Simulation summary

Compound; Symmetry; System; Theory; Remark; Result
Heusler AlCo2Nb; -; Fe incorporated on the Co sublattice (Fe_{Co}), 1 out of 16; BEEF-vdW; -; "D(E) averaged from about 0.4 eV below to about 0.4 eV above EF 0.427 states/eV per atom; spin polarization around the Fermi energy 53.36 %; cell spin magnetic moment 15 Bohr magnetons; maximum spin magnetic moment on a single atom 1.027 Bohr magnetons"
ordered GaSe0.25S0.75; P-6m2, no. 187; Ge incorporated on the Ga sublattice (Ge_{Ga}) (site 4 of 4), 1 out of 24; rMS-RPBEl; doubtful; "cell spin magnetic moment 0.250 Bohr magnetons; maximum spin magnetic moment on a single atom 0.050 Bohr magnetons"
Ru2Cr(010); Pnma, no. 62; 8.0 Å thick film; MACE-MPA-0 (machine-learned potential); doubtful; specific surface energy 2.51 J m⁻²
Ag2YbSi2(100); I4/mmm, no. 139; 6.2 Å thick film; DFT-HSE06; doubtful: it includes the strain energy of another functional's geometry; specific surface energy 1.17 J m⁻²
Zn6NiIrBa2; R-3m, no. 166; -; DFT-PBEsol; -; frequency of the lowest Γ-point optical mode (negative values denote imaginary frequencies) 41.74 cm^-1
FeRuSr2O6; C2/m, no. 12; neutral Fe vacancy (V_{Fe}), calculated in a cell of 40 atoms; r²SCAN+rVV10; -; "cell spin magnetic moment 24 Bohr magnetons; maximum spin magnetic moment on a single atom 3.971 Bohr magnetons"
Ni7Mo6(10-11); R-3m, no. 166; 8.0 Å thick film; DFT-r2SCAN; -; D(E) averaged from about 0.2 eV below to about 0.2 eV above EF 1.199 states/eV per atom
Zr5RhZn4; P4/mmm; (110) surface, 4.7 Å film; DFT-r2SCAN; -; "average nearest-neighbor distance 2.781 Å; height difference between the highest and lowest nuclei in the film 2.583 Å; smallest interatomic separation 2.609 Å"
Fr2WF6; Fm-3m; Sb substituting for W, 1 in 4; PET-MAD-S 1.6 (machine-learned potential); -; substitution energy -1.19 eV
ordered Sn1.5Si1.5N4; Pm, no. 6; -; MACE-MPA-0 (machine-learned potential); -; V/N 13.6 A^3/atom
beryllium nitride; -; (10-10)-oriented film, ~7 Å thick; DFT (LDA); -; calculated minimum direct band gap 3.429 eV
Al9Ni5Co; R3, no. 146; -; DFT-r2SCAN; -; "D(E) averaged from about 0.4 eV below to about 0.4 eV above EF 0.324 states/eV per atom; energy of mixing ΔE_mix (reference states: Co2Al3 and Ni2Al3, both in space group P-3m1) -5.361 meV/atom"